DFT results

- RuCo2Ni2Si10 in R-3m, +1% biaxial strain in the (0001) plane: PBE V/N 13.6 Å³/atom
- Nb2TiN3 in #12, -2.4% biaxial strain in the (001) plane: PBE V/N 10.2 Å³/atom